First-principles data

According to HSE06, Cs2CdF4 in I4/mmm (using the Cs2MnF4 cell parameters) has a calculated band gap Eg of 6.0 eV.
According to r2SCAN, Ba2AuN in R3m has a calculated band gap Eg of 1.0 eV.
According to optPBE-vdW, BiInF6 in P-3 (remark: doubtful: it includes the strain energy of another functional's geometry) has an E − E(R-3 ordering) of 5.293 meV/atom.
At the WC level, PbP in R-3m shows a N(E) within ~0.2 eV of EF of 0.262 states/eV per atom and a mean carrier speed at the Fermi energy of 6.831 10⁵ m/s.